Calculated properties

A (103)-oriented surface of orthorhombic Zr₆C₂O (Pnnm) was studied in DFT-r2SCAN, where its work function equals 3.11 eV.